Simulation summary

Compound; Symmetry; Theory; Energy of formation [eV per atom]
rhombohedral Mn4V3Ge; #166; MACE-MPA-0 (machine-learned potential); -0.3
orthorhombic CISb; #59; r2SCAN+D3(BJ); 1.3